- Li₄NaNBr₂ [R3̄m, No. 166]: r²SCAN conduction-band effective mass 0.35 m0
- ordered Mg₀.₂₅Cd₀.₅Zn₀.₂₅Se [Pm, No. 6]: GGA-PBEsol conduction-band effective mass 0.10 m0
- ZnPb₂O₃ [Immm, No. 71]: r²SCAN conduction-band effective mass 0.24 m0
- Al₂Si₂S₅O [Cm, No. 8]: r²SCAN (remark: doubtful) conduction-band effective mass 0.45 m0
- CdAg₂SiSTe₃ [Cm, No. 8]: PBEsol+U conduction-band effective mass 0.08 m0
- TaAsO₅ [P4/nmm, No. 129]: rMS-RPBEl conduction-band effective mass 0.95 m0
- SbGa₃Se₄TeS [Cm, No. 8]: vdW-DF-C09 conduction-band effective mass 0.47 m0
- ordered In₀.₅Ga₀.₅S [Ima2, No. 46]: DFT-LDA conduction-band effective mass 0.22 m0
- CuBa₂LiAs₂ [P6̄m2, No. 187]: MVS conduction-band effective mass 0.63 m0
- GaAuMg₂Se₄ [I4̄2m, No. 121]: r2SCAN+D3(BJ) conduction-band effective mass 0.15 m0
- PbCdC₄N₄S₄ [C2, No. 5]: BEEF-vdW (remark: doubtful: it relaxed to a cell whose proportions differ from the given one's by over 8%) conduction-band effective mass 1.53 m0
- ordered AlAs₀.₂₅Sb₀.₇₅ [Pmm2, No. 25]: LAK conduction-band effective mass 0.26 m0
- PbB2HfS6 [R-3]: DFT-LDA conduction-band effective mass 0.35 m0
- Ga₂InSbAs₂ [Cm, No. 8]: LMBJ conduction-band effective mass 0.05 m0
- ordered BaAl₀.₅Ga₁.₅O₄ [P1, No. 1]: GGA-PBEsol conduction-band effective mass 0.39 m0
- ordered InGaTe₀.₅Se₂.₅ [Cm, No. 8]: PBEsol+D3(BJ) conduction-band effective mass 0.10 m0
- ordered Ag₂SnSe₀.₅S₁.₅Te [P1, No. 1]: HSE conduction-band effective mass 0.13 m0
- Ga₄CO₄ [Cmc2₁, No. 36]: r2SCAN+D4 conduction-band effective mass 0.28 m0
- AgAlTe₂ (silver aluminum telluride) [P4̄m2, No. 115]: rVV10 conduction-band effective mass 0.06 m0
- ordered Mg₀.₂Cd₀.₄Zn₀.₄S [Imm2, No. 44]: BLYP conduction-band effective mass 0.16 m0
- AgInSnTe4 [I-4]: DFT-LDA (remark: doubtful) conduction-band effective mass 0.05 m0
- Ga₃Hg₃Te₂SeI₃ [P31m, No. 157]: TASK conduction-band effective mass 0.19 m0
- CuNCO [P2₁/m, No. 11]: mBJ (remark: doubtful) conduction-band effective mass 1.69 m0
- Al₃In₄P₆As [R3m, No. 160]: r²SCAN conduction-band effective mass 0.39 m0
- Ca₈BaAs₆ [R3̄, No. 148]: DFT-LDA conduction-band effective mass 0.68 m0
- AlLi₂O₂F [P3̄m1, No. 164]: GGA-PBEsol conduction-band effective mass 0.56 m0
- SiTeS [I2₁2₁2₁, No. 24]: GLLB-SC conduction-band effective mass 0.55 m0
- BiZnS₂I [C2/m, No. 12]: GGA-PBEsol (remark: doubtful: two programs disagree under PBEsol) conduction-band effective mass 0.61 m0
- Cs2CdO2 [I4/mmm]: GGA-PBEsol conduction-band effective mass 0.64 m0
- GaIn₆P₇ [R3m, No. 160]: GGA-PBEsol conduction-band effective mass 0.06 m0
- ordered Mg₀.₇₅Zn₀.₂₅Se [Cmmm, No. 65]: mBJ conduction-band effective mass 0.28 m0
- Zn₂SnCd₂Te₅ [Imm2, No. 44]: r²SCAN conduction-band effective mass 0.26 m0